{"formula": "Al3BP4", "sg": "Cm", "xc": "r2SCAN", "B–neighbour distance averaged over the 4 closest atoms [angstrom]": 2.111, "Al–neighbour distance averaged over the 4 closest atoms [angstrom]": 2.340}
{"formula": "orthorhombic Ga2InB2As5", "sg": "Imm2", "xc": "r2SCAN", "B–neighbour distance averaged over the 4 closest atoms [angstrom]": 2.152}